Computed values

Q: What does r2SCAN give for Te-site Sb at a perfect (undissociated) screw dislocation in CdTe in F-43m (Burgers vector 1/2⟨110⟩, line along ⟨110⟩, core structure: shuffle set, in the middle of a six-membered ring, one defect per 18.5 Å of line) (remark: this method missed its lab check in Si; the core shifts or is rebuilt, so it depends on the defects' spacing)?
A: The segregation energy to the dislocation with EF at VBM + 0.12 eV, sign chosen so that positive means attraction is 1.02 eV and the segregation energy to the dislocation with EF at VBM + 1.07 eV, sign chosen so that positive means attraction is 0.10 eV.

Task: estimate the r2SCAN result for Ni on an interstitial site at the Shockley partial with a 90° angle between Burgers vector and dislocation line in Si in Fd-3m (Burgers vector 1/6⟨112⟩, line along ⟨110⟩, glide plane (111), core structure: glide set, with the double-period reconstruction, one defect per 15.4 Å of line) (remark: this method missed its lab check).
Answer: Eb to the dislocation (q = 0, Eb > 0 attractive) 0.63 eV

Task: estimate the HSE06 on r²SCAN geometries result for substitutional Cu on the Ge site at the 30° Shockley partial dislocation in Ge in Fd-3m (Burgers vector 1/6⟨112⟩, line along ⟨110⟩, glide plane (111), core structure: glide set, with its core atoms paired along the line, one defect per 16.1 Å of line) (remark: the same calculation in r2SCAN missed its lab check in Si; an electronic state is unsure).
Answer: segregation energy to the dislocation with EF at VBM + 0.11 eV, sign chosen so that positive means attraction 1.21 eV and segregation energy to the dislocation with EF at VBM + 0.61 eV, sign chosen so that positive means attraction 0.90 eV

Q: What does PBEsol give for Ir solute substituting for Rh at the edge dislocation with Burgers vector 1/2⟨110⟩ in Rh in Fm-3m (Burgers vector b = 1/2⟨110⟩, ξ = ⟨112⟩, glide on (111), linear defect density of 1 per 9.3 Å) (remark: the same calculation in r2SCAN missed its lab check in other metals; only the best place tried, as it's hardly bound or is repelled)?
A: The segregation energy to the dislocation, sign chosen so that positive means attraction is 0.02 eV.

Q: What does PBEsol give for W solute substituting for Ir at the edge dislocation with Burgers vector 1/2⟨110⟩ in Ir in Fm-3m (Burgers vector b = 1/2⟨110⟩, ξ = ⟨112⟩, glide on (111), linear defect density of 1 per 9.4 Å) (remark: the same calculation in r2SCAN missed its lab check in other metals)?
A: The segregation energy to the dislocation, sign chosen so that positive means attraction is 0.41 eV.

Task: estimate the HSE06 on r²SCAN geometries result for Ga-site Mg at a perfect (undissociated) screw dislocation in GaAs in F-43m (Burgers vector 1/2⟨110⟩, line along ⟨110⟩, core structure: glide set, reconstructed with a double period, one defect per 16.0 Å of line) (remark: the same calculation in r2SCAN missed its lab check in Si).
Answer: Eb to the dislocation (q = -1, Eb > 0 attractive) 0.54 eV

Task: estimate the dielectric-dependent r²SCAN hybrid on r²SCAN geometries result for O substituting for N at a c-type threading screw dislocation (TSD) in GaN in P63mc (pure screw, b = [0001] along its own line, minimum-energy core found, single defect in a cell 10.4 Å long along the line) (remark: the same calculation in r2SCAN missed its lab check in Si).
Answer: Eb to the dislocation (q = +1, Eb > 0 attractive) 1.32 eV

Q: What does RPBE on PBEsol geometries give for Fe_Mo at the 1/2⟨111⟩ screw dislocation in Mo in Im-3m (1/2⟨111⟩ dislocation, line along ⟨111⟩, one defect every 8.1 Å along the dislocation) (remark: the same calculation in r2SCAN missed its lab check in other metals)?
A: The segregation energy to the dislocation, sign chosen so that positive means attraction is 0.42 eV.